{"formula": "O2 interstitial in amorphous InGaZnO4 with a low mass density of 4.75 g cm⁻³", "case": "site next to a void, relaxing at q = 0 to triplet O2 with no O–metal bonds", "xc": "HISS", "remark": "a learned potential made the glass; not checked against measurements, and a related check on crystals missed; one site in one model", "(0/1-) acceptor level below the conduction band [eV]": 1.05}